Computed values

* amorphous InGaZnO4 (cooled at 270 K/ps), O atom (bonded to 2 In, 1 Ga and 1 Zn; to 1 In, 1 Ga and 1 Zn without the defect; 3.67 Å from the defect) at an O vacancy holding one H (charge -1; as H on metal; the missing O was bonded to 1 In and 3 Zn; nearest metals In at 1.6 Å, In at 1.8 Å, Zn at 2.0 Å, Zn at 3.6 Å and In at 3.9 Å): LAK on r²SCAN geometries (remark: such values missed their lab check; a learned potential made the glass; metals trap two of the electrons, and in HSE06 such forms are almost never as stable as charge +1; includes a lasting rearrangement of the glass) nuclear quadrupole coupling constant C_Q of ¹⁷O 3.78 MHz